Ba2PH (P4/nmm), on the lattice of Ba2AsH by DFT-PBEsol → elastic modulus C$_{11}$ 34.24 GPa, elastic modulus C$_{12}$ 42.80 GPa, elastic modulus C$_{13}$ 12.90 GPa, elastic modulus C$_{33}$ 78.37 GPa, elastic modulus C$_{44}$ 9.36 GPa
Rh3PtAl4 (R-3m) by PET-OMat-S (machine-learned potential) → elastic modulus C$_{11}$ 274.0 GPa, elastic modulus C$_{12}$ 164.5 GPa, elastic modulus C$_{13}$ 121.1 GPa, elastic modulus C$_{33}$ 315.2 GPa, elastic modulus C$_{44}$ 13.22 GPa
V3CoNi2Si3 (P3m1) by SevenNet-0 (machine-learned potential) → elastic modulus C$_{11}$ 225.1 GPa, elastic modulus C$_{12}$ 162.6 GPa, elastic modulus C$_{13}$ 152.5 GPa, elastic modulus C$_{33}$ 185.9 GPa, elastic modulus C$_{44}$ -7.39 GPa
NbCoPb (P-62m) by SevenNet-0 (machine-learned potential) → elastic modulus C$_{11}$ 126.2 GPa, elastic modulus C$_{12}$ 169.1 GPa, elastic modulus C$_{13}$ 123.8 GPa, elastic modulus C$_{33}$ 161.5 GPa, elastic modulus C$_{44}$ 53.68 GPa
Pt$_{2}$NiAuAl$_{6}$ (P3m1) by EAM (force field) → elastic modulus C$_{11}$ 45.15 GPa, elastic modulus C$_{12}$ 97.91 GPa, elastic modulus C$_{13}$ 54.70 GPa, elastic modulus C$_{33}$ 121.9 GPa, elastic modulus C$_{44}$ 1.91 GPa
Sr$_{2}$RhCoSi$_{2}$ (P$\bar{4}$m2) by PET-OMat-S (machine-learned potential) → elastic modulus C$_{11}$ 107.6 GPa, elastic modulus C$_{12}$ 21.19 GPa, elastic modulus C$_{13}$ -1.26 GPa, elastic modulus C$_{33}$ -6.61 GPa, elastic modulus C$_{44}$ -10.92 GPa
Zr6Mo (R-3) by EAM (force field) → elastic modulus C$_{11}$ 194.8 GPa, elastic modulus C$_{12}$ 98.15 GPa, elastic modulus C$_{13}$ 67.42 GPa, elastic modulus C$_{33}$ 238.4 GPa, elastic modulus C$_{44}$ 24.59 GPa
MgBr$_{2}$ (Fm$\bar{3}$m) by rVV10 (remark: doubtful: the cell is unstable against strain in DFT) → elastic modulus C$_{11}$ 115.5 GPa, elastic modulus C$_{12}$ 4.52 GPa, elastic modulus C$_{44}$ -15.72 GPa
CaPtN (P4$_{2}$/mmc), on the lattice of BaPtN by SevenNet-l3i5 (machine-learned potential) → elastic modulus C$_{11}$ -49.96 GPa, elastic modulus C$_{12}$ 307.3 GPa, elastic modulus C$_{13}$ 9.80 GPa, elastic modulus C$_{33}$ 44.05 GPa, elastic modulus C$_{44}$ 7.82 GPa
PdNiInSn (P4mm) by SevenNet-0 (machine-learned potential) → elastic modulus C$_{11}$ 88.66 GPa, elastic modulus C$_{12}$ 97.73 GPa, elastic modulus C$_{13}$ 76.81 GPa, elastic modulus C$_{33}$ 155.5 GPa, elastic modulus C$_{44}$ -19.94 GPa
PdNi$_{2}$Ag$_{2}$In (P3m1) by SevenNet-l3i5 (machine-learned potential) → elastic modulus C$_{11}$ 198.1 GPa, elastic modulus C$_{12}$ 119.5 GPa, elastic modulus C$_{13}$ 84.78 GPa, elastic modulus C$_{33}$ 196.4 GPa, elastic modulus C$_{44}$ 18.41 GPa
FeRuAu$_{2}$O$_{8}$ (I$\bar{4}$) by SevenNet-0 (machine-learned potential) (remark: doubtful: it relaxed to a cell whose proportions differ from the given one's by over 8%) → elastic modulus C$_{11}$ 147.3 GPa, elastic modulus C$_{12}$ 188.6 GPa, elastic modulus C$_{13}$ 109.2 GPa, elastic modulus C$_{33}$ 207.5 GPa, elastic modulus C$_{44}$ -10.29 GPa
RuN$_{3}$O$_{3}$Br (P6$_{3}$mc) by rVV10 → elastic modulus C$_{11}$ 20.22 GPa, elastic modulus C$_{12}$ 7.77 GPa, elastic modulus C$_{13}$ 6.95 GPa, elastic modulus C$_{33}$ 26.51 GPa, elastic modulus C$_{44}$ 0.10 GPa
Ba$_{2}$TlSbO$_{6}$ (R$\bar{3}$) by DFT (LDA) (remark: doubtful: the cell is unstable against strain in DFT) → elastic modulus C$_{11}$ 137.9 GPa, elastic modulus C$_{12}$ 177.5 GPa, elastic modulus C$_{13}$ 90.59 GPa, elastic modulus C$_{33}$ 209.9 GPa, elastic modulus C$_{44}$ -6.16 GPa
SrAuTeF (P4/nmm) by DFT-r2SCAN (remark: doubtful: the cell is unstable against strain in DFT) → elastic modulus C$_{11}$ 94.51 GPa, elastic modulus C$_{12}$ 41.88 GPa, elastic modulus C$_{13}$ 47.73 GPa, elastic modulus C$_{33}$ 58.70 GPa, elastic modulus C$_{44}$ -37.32 GPa
AuCu (Pm$\bar{3}$m), on the lattice of PdCu by EAM (force field) → elastic modulus C$_{11}$ 159.9 GPa, elastic modulus C$_{12}$ 160.1 GPa, elastic modulus C$_{44}$ 87.31 GPa